{"compound": "tetragonal HfAgSi₂", "space_group": "P4/nmm", "system": "using the HfCuSi₂ cell parameters", "method": "r2SCAN", "density of electronic states g(E) within roughly 0.2 eV on either side of the Fermi level [states/eV per atom]": 0.329, "Hill shear modulus [GPa]": 101.0, "Young's modulus (Voigt–Reuss–Hill average) [GPa]": 257.9, "elastic tensor component C11 [GPa]": 311.6, "elastic tensor component C12 [GPa]": 185.8, "elastic tensor component C13 [GPa]": 126.7}
{"compound": "hexagonal Sn₂GePb", "space_group": "P6̄m2", "method": "MS2", "density of electronic states g(E) within roughly 0.2 eV on either side of the Fermi level [states/eV per atom]": 0.174}
{"compound": "cubic Co₇Al", "space_group": "Fm3̄m", "system": "(001) biaxial strain, ε = -0.8%", "method": "r2SCAN", "density of electronic states g(E) within roughly 0.2 eV on either side of the Fermi level [states/eV per atom]": 0.660, "spin polarisation of the electronic states near the Fermi level [%]": -60.94, "maximum atom-resolved spin moment [Bohr magnetons]": 1.874, "energy relative to the unstrained structure [meV/atom]": 0.475, "average of the two in-plane principal stresses (tension taken as positive) [GPa]": -1.002}
{"compound": "orthorhombic Mo₂Ag₃Co₃", "space_group": "Amm2", "system": "+3% strain applied along the [010] axis", "method": "r2SCAN", "density of electronic states g(E) within roughly 0.2 eV on either side of the Fermi level [states/eV per atom]": 0.609, "spin polarisation of the electronic states near the Fermi level [%]": 24.58, "maximum atom-resolved spin moment [Bohr magnetons]": 1.610}
{"compound": "orthorhombic Sn₃SiC", "space_group": "Ima2", "system": "at p = 1 GPa", "method": "MS0", "remark": "doubtful", "density of electronic states g(E) within roughly 0.2 eV on either side of the Fermi level [states/eV per atom]": 0.292}
{"compound": "monoclinic CoRuP₂", "space_group": "P2₁/m", "method": "PBEsol", "density of electronic states g(E) within roughly 0.2 eV on either side of the Fermi level [states/eV per atom]": 0.414}
{"compound": "ScAgZnAl", "space_group": "F-43m", "system": "on the lattice of ScCuZnAl", "method": "WC", "density of electronic states g(E) within roughly 0.2 eV on either side of the Fermi level [states/eV per atom]": 0.285, "average Fermi velocity [10⁵ m/s]": 8.099}
{"compound": "Ir3CuAl6", "space_group": "P3m1", "system": "+2% biaxial strain in the (0001) plane", "method": "rev-vdW-DF2", "density of electronic states g(E) within roughly 0.2 eV on either side of the Fermi level [states/eV per atom]": 0.438}
{"compound": "Ni3Sn4", "space_group": "C2/m", "system": "+3% shear strain between [001] and [010]", "method": "r2SCAN", "density of electronic states g(E) within roughly 0.2 eV on either side of the Fermi level [states/eV per atom]": 0.388, "energy relative to the unstrained structure [meV/atom]": 3.056, "shear stress τ [GPa]": 1.867}
{"compound": "tetragonal Mn₂B", "space_group": "I4/mcm", "system": "at p = 4 GPa", "method": "optB88-vdW", "density of electronic states g(E) within roughly 0.2 eV on either side of the Fermi level [states/eV per atom]": 0.808}
{"compound": "hexagonal Ba₂AuCuAs₂", "space_group": "P6̄m2", "system": "at p = 2 GPa", "method": "PBEsol", "density of electronic states g(E) within roughly 0.2 eV on either side of the Fermi level [states/eV per atom]": 0.133}
{"compound": "monoclinic K₂N₂F", "space_group": "C2/m", "method": "r2SCAN+rVV10", "density of electronic states g(E) within roughly 0.2 eV on either side of the Fermi level [states/eV per atom]": 0.440}
{"compound": "orthorhombic Sn₆SiGe₃", "space_group": "Imm2", "system": "at p = 2 GPa", "method": "HSE06", "density of electronic states g(E) within roughly 0.2 eV on either side of the Fermi level [states/eV per atom]": 0.029}
{"compound": "tetragonal TiZrCN", "space_group": "P4mm", "method": "SCAN", "density of electronic states g(E) within roughly 0.2 eV on either side of the Fermi level [states/eV per atom]": 0.243}
{"compound": "hexagonal CaHgAs", "space_group": "P6₃/mmc", "method": "LDA", "density of electronic states g(E) within roughly 0.2 eV on either side of the Fermi level [states/eV per atom]": 0.421}
{"compound": "tetragonal VIr₃", "space_group": "I4/mmm", "method": "r2SCAN+rVV10", "density of electronic states g(E) within roughly 0.2 eV on either side of the Fermi level [states/eV per atom]": 0.674, "average Fermi velocity [10⁵ m/s]": 4.349}